{"formula": "Pm-3m NbRh3(100) on I-4 Cu2ZnSnS4(100)", "xc": "r2SCAN+rVV10", "remark": "this method failed a lab check: work of separation", "work of separation (WoS) [J/m²]": 2.89}
{"formula": "VRh/3C-SiC(110) Schottky contact", "xc": "DFT-r2SCAN", "interfacial energy [J/m²]": 1.72}
{"formula": "Pnnm CuSe2(010) on P-3m1 Nd2O3(0001)", "xc": "r2SCAN+rVV10 with HSE06 band edges", "remark": "this method failed a lab check: a barrier's change between two metals on one substrate; 4f levels left out", "Schottky barrier height for electrons [eV]": 3.66, "Schottky barrier height for holes [eV]": 1.62}
{"formula": "β-Al1.25In0.25Ga0.5O3/β-AlGa0.75In0.25O3 on a (2̄01) β-AlGa0.75In0.25O3 substrate", "xc": "a dielectric-dependent hybrid + SOC", "conduction-band offset (second layer minus the first layer) [eV]": -0.133, "computed energy gap of the first layer [eV]": 5.983, "computed energy gap of the second layer [eV]": 5.769}
{"formula": "MnNb/Al₂O₃ gate stack", "xc": "DFT-r2SCAN", "remark": "a learned potential made the glass; this method failed a lab check: effective work function on HfO₂", "eWF [eV]": 3.915}
{"formula": "LaRh(010) [Cmcm] on a Si₃Ge(112) [P4̄m2] [diamond structure (110)] substrate", "xc": "r2SCAN+rVV10 with HSE06 band edges", "remark": "this method failed a lab check: a barrier's change between two metals on one substrate", "Schottky barrier height for electrons [eV]": 0.45, "Schottky barrier height for holes [eV]": 0.37}
{"formula": "TiCo2 on AlN(10-10)", "xc": "r2SCAN with HSE06 band edges", "remark": "this method failed its lab check", "Schottky barrier height for electrons [eV]": 2.86, "Schottky barrier height for holes [eV]": 2.75}
{"formula": "Ir3Fe on amorphous ZrO2", "xc": "DFT-r2SCAN", "remark": "a learned potential made the glass; this method failed a lab check: effective work function on HfO₂", "eWF [eV]": 4.738}
{"formula": "ScSe(100) [Fm3̄m]/Sr₂Ge(100) [Pnma] interface", "xc": "r2SCAN+rVV10", "smallest cross-interface atomic separation [Å]": 3.00, "interfacial dipole [eV]": 0.78}
{"formula": "AgAuF₄(110) [I4/mcm]/HfSe₂(0001) [P3̄m1] interface", "xc": "r2SCAN+rVV10", "work of separation (WoS) [J/m²]": 0.45, "smallest cross-interface atomic separation [Å]": 2.45, "interfacial dipole [eV]": 0.42}
{"formula": "P2/c ScNbO4(11-1) on P2/c YTaO4(11-1)", "xc": "r2SCAN+rVV10 with HSE06 band edges", "valence-band offset (film minus the substrate) [eV]": 0.04, "conduction-band offset (film minus the substrate) [eV]": -0.46}
{"formula": "CaAg on GaSb(001)", "xc": "DFT-r2SCAN", "interfacial energy [J/m²]": -1.37}